DFT results

With r2SCAN, we obtain for neutral V_Si (site 1 of 3) in Ca2Cu4Si3P in P4mm, no. 99 (30-atom supercell) a density of states within about 0.4 eV of the Fermi energy of 0.268 states/eV per atom.